Li1 Mo2 O8 Sc1 W1 (Cmc2_1, orthorhombic)
functional: Meep, on r2SCAN with the gap of HSE06
efficiency η of a metalens zone (λ = 633 nm): 72 %

O6 Sb2 W1 (Pc, monoclinic)
functional: Meep, on r2SCAN with the gap of HSE06
efficiency η of a metalens zone (λ = 633 nm): 48 %